When a (001)-oriented ScFe₄Si₂ surface (No. 136) (3.7 Å thick) is calculated with DFT (PBEsol), the magnetic moment per atom is 1.16 μ_B/atom.
We ran HSEsol on a (112̄0)-cut slab of Sc₂SnN (ca. 10 Å thick, in the ordered crystal's own setting, outermost Sc sites occupied by Al) and found that its electronic DOS in a window of about ±0.2 eV centered on the Fermi energy is 0.250 states/eV per atom.
We ran PET-MAD-S 1.6 (machine-learned potential) on RuAsTe (P21/c) and found that its ΔEf is -0.47 eV atom⁻¹.
We ran DFT (PBEsol) on KI₂ (No. 12) and found that its calculated band gap Eg is 1.79 eV.
We ran hybrid DFT (HSE06) on a (010)-oriented NiAgSe₃ surface (No. 12) (17.3 Å thick) (remark: doubtful: it includes the strain energy of another functional's geometry) and found that its surface formation energy is 0.75 J/m².
We ran DFT (r2SCAN) on a (001)-oriented Fe₂PdNi₆ surface (No. 12) (21.4 Å thick) and found that its calculated band gap Eg is 0.00 eV.
We ran hybrid DFT (HSE06) on Rh₂CuAl₈ (No. 12) and found that its electronic DOS in a window of about ±0.4 eV centered on the Fermi energy is 0.246 states/eV per atom.
We ran N12-SX on InAl₃P₃As (No. 8) and found that its calculated band gap Eg is 2.31 eV.
When Sn substituting for Al (10-fold site) in NiAl5 (I4/mcm) (1 in 40) is calculated with DFT (PBEsol), the energy of substitution is 0.96 eV.
When an atomically thin sheet of RuTlOCl₄ (No. 12) (2-layer stack) is calculated with hybrid DFT (HSE06) (remark: doubtful), the work function Φ is 7.11 eV.
When a (112̄0)-cut slab of Pt₂ZnGe₂ (ca. 9 Å thick, in the ordered crystal's own setting, outermost Pt sites occupied by Ag) is calculated with HISS, the calculated band gap Eg is 0.00 eV.
When a neutral native aluminum interstitial (Alᵢ) in InGa₂AlO₆ (No. 148) (calculated in a cell of 40 atoms) is calculated with hybrid DFT (HSE06), the calculated largest energy gap near the Fermi level is 2.478 eV and the calculated highest occupied to lowest unoccupied eigenvalue gap is 0.000 eV.
When a neutral Ga vacancy (site 1 of 2) in InGa2AlAs4 (Pmm2) (32-atom cell) is calculated with DFT-LDA (remark: doubtful), the total magnetic moment per cell is 0.000 Bohr magnetons and the maximum local spin moment is 0.000 Bohr magnetons.
We ran MGGAC on a neutral N interstitial in Pt5CuP (P4/mmm) (28-atom cell) and found that its electronic DOS in a window of about ±0.4 eV centered on the Fermi energy is 0.534 states/eV per atom.
We ran hybrid DFT (HSE06) on ordered Sn₀.₅Si₀.₁₂₅Ge₀.₃₇₅ (No. 25) and found that its electronic DOS in a window of about ±0.4 eV centered on the Fermi energy is 0.057 states/eV per atom.
We ran EV93 on a (100)-oriented K₂CdSiTe₄ surface (No. 121) (8.5 Å thick) and found that its electron affinity is 3.16 eV.
When a substitutional tellurium impurity at the phosphorus site (TeP) in Cs₂PSe₅ (No. 2) (sublattice concentration 1/4) is calculated with mTASK, the calculated largest energy gap near the Fermi level is 1.362 eV and the calculated highest occupied to lowest unoccupied eigenvalue gap is 0.621 eV.
We ran DFT (PBEsol) on W3Si5Ge (C2) and found that its volume per atom is 13.6 Å³/atom.
We ran optB86b-vdW on the neutral gold vacancy (VAu) in AuCu₇ (No. 225) (calculated in a cell of 32 atoms) and found that its electronic DOS in a window of about ±0.4 eV centered on the Fermi energy is 0.307 states/eV per atom.
When an atomically thin sheet of ZrICl (No. 12) (1 monolayer) is calculated with PET-OMAD-S+D3(BJ) (machine-learned potential), the ΔEf is -1.44 eV atom⁻¹.
When TaCoNiAl (No. 216) is calculated with SevenNet-l3i5 (machine-learned potential), the ΔEf is -0.48 eV atom⁻¹.
We ran SG4 on V₄Pd (No. 69) and found that its electronic DOS in a window of about ±0.2 eV centered on the Fermi energy is 1.251 states/eV per atom.
When the (100) surface of NiCu5 (C2/m) (11.3 Å film) is calculated with DFT (PBEsol), the work function Φ is 4.60 eV.
We ran DFT (r2SCAN) on the (100) surface of Ti7Rh (Immm) (4.6 Å film) and found that its surface formation energy is 2.13 J/m².